Computed values

At the rVV10 level, CaCu4P2 (R-3m, #166) shows a density of states within about 0.4 eV of the Fermi level of 0.205 states/eV per atom.
According to r²SCAN, Mn2Ga2Sn (10-10) (P-3m1, #164) (11.3 Å thin film) has a net magnetic moment of 1.42 μB per atom.
At the PBEsol level, the (100) surface of NaZnAsO4 (I-4) (10.2 Å film) shows an ionization potential of 6.93 eV.
According to BEEF-vdW, BaNiSnGe2 (1 0 0) (I4mm, #107) (6.9 Å thin film) (remark: doubtful: it includes the strain energy of another functional's geometry) has a surface energy of 0.62 J/m².
According to HSE06, TaZn7 (Fm-3m, #225) has a density of states within about 0.4 eV of the Fermi level of 0.243 states/eV per atom.
At the PBEsol+D3 level, As substituting for S in Mg2Zn2STe3 (Pm) (1 in 4) (remark: doubtful: it includes the strain energy of another functional's geometry) shows a substitution energy of 2.56 eV.
According to r²SCAN, a neutral Se-site vacancy (V_Se) (next to 2 Au) in SrAuBiSe3 (P21/m, #11) (relative to the pure elements, supercell of 24 atoms) (remark: doubtful: it includes the strain energy of another functional's geometry) has a formation energy of 1.27 eV.
According to PBEsol, substitutional Ca on the Ba site (Ca_Ba) in EuGe2-type barium disilicide (dopant: Ca, 11.1%) has a density of states within about 0.4 eV of the Fermi level of 0.356 states/eV per atom.
According to r²SCAN, NdSF (1 0 0) (P4/nmm, #129) (9.7 Å thin film) has an electron affinity of 4.76 eV.
At the HSEsol level, PdAu4Ag4 (0 0 1) (I4/mmm, #139) (6.0 Å thin film) (remark: doubtful: the k-mesh, or the interpolation on it, may be too coarse) shows a density of states within about 0.2 eV of the Fermi level of 0.275 states/eV per atom.
According to PBEsol+DMFT, a neutral Mn-site vacancy (V_Mn) in MgMnSn4 (Fmmm, #69) (24 atoms per supercell) has a largest lasting moment of a d shell in the paramagnet of 2.773 μB and a largest instantaneous moment of a d shell of 3.153 μB.
According to LDA, Co4PtAl5 (1 1 0) (P4/mmm, #123) (7.9 Å thin film) (remark: doubtful: it includes the strain energy of another functional's geometry) has a surface energy of 2.55 J/m².
At the r²SCAN level, Ir2AuSi2 (1 0 1) (I4/mmm, #139) (6.9 Å thin film) shows a surface energy of 2.06 J/m².
According to HISS, V3C (1 1 0) (Cmcm, #63) (8.4 Å thin film) has a calculated band gap of 0.00 eV.
According to r²SCAN, Ca substituting for Y (next to 1 Sc, 8 Y and 4 Zn) in Y2ScZn (P4mm) (1 in 16) has a substitution energy of 0.33 eV.
At the HSE06 level, substitutional Cu on the Cd site (Cu_Cd) in rock salt cadmium oxide (1 out of 16) shows a net spin moment of the cell of 1 μB and a largest spin moment on one atom of 0.741 μB.